## Fe5AlB2 (space group I4/mcm)
r²SCAN results
compression modulus: 172 GPa

## Bi2CuAlS5 (space group Cmc21)
r²SCAN+rVV10 results
density ρ: 5.61 g/cm³
decomposition energy ΔE_d (compound minus competing phases): 38 meV per atom
energy of cohesion: 3.79 eV atom⁻¹

## Fe4Al5 (space group P4/m)
r²SCAN results
magnetization M: 0.00 μB per atom

## AsF (space group Cmce)
r²SCAN+rVV10 results
calculated smallest direct gap: 1.06 eV

## NiAs-type VTe (21-30) (space group P63/mmc)
r²SCAN results
surface energy: 1.11 J m⁻²

## TiMoCo2Ge2 (space group Pmn21)
r²SCAN+rVV10 results
shear modulus of elasticity: 94 GPa
tensile modulus: 243 GPa

## SrLaAlO4 (space group I4mm)
HSE results
calculated smallest direct gap: 4.77 eV

## TiMo3B8 (space group P6/mmm)
r²SCAN results
compression modulus: 301 GPa

## CaBe(CO3)2 (space group Pc)
HSE results
calculated band gap: 7.31 eV

## ZnNiFe4O8 (space group F-43m)
r²SCAN+U results
heat of formation: -1.59 eV atom⁻¹

## Sc46Ta15Al47 (space group Fm-3m)
r²SCAN results
remark: the magnetic order is undecided
magnetization M: 0.02 μB per atom

## RbNdTa2O6 (space group R-3m)
r²SCAN results
density ρ: 7.38 g/cm³
decomposition energy ΔE_d (compound minus competing phases): 317 meV per atom
DOS at the Fermi level: 0.16 per eV per atom